Simulation summary

cubic ZnS (F-43m) with I on 1.56% of the S sites (4.0×10²⁰ cm⁻³), periodic array of neutral dopants, at the undoped r2SCAN lattice, site symmetry -43m by r2SCAN meta-GGA (remark: not checked against measurements) → mean nearest-neighbour distance of iodine 2.725 Å, I displacement from the substitutional site 0.00 Å, average first-nearest-neighbor (1NN) distance at the host site prior to substitution 2.334 Å